Simulation summary

Task: estimate the scalar-relativistic CCSD(T) result for an isolated pair of neutral P and Ni atoms (lowest electronic state found, relative to the separate atoms) (remark: not checked against measurements).
Answer: E_int at R = 0.5 Å 812.9 eV, E_int at R = 0.6 Å 470.1 eV, E_int at R = 0.7 Å 270.9 eV, E_int at R = 0.8 Å 152.5 eV, E_int at R = 0.9 Å 87.84 eV and E_int at R = 1 Å 52.11 eV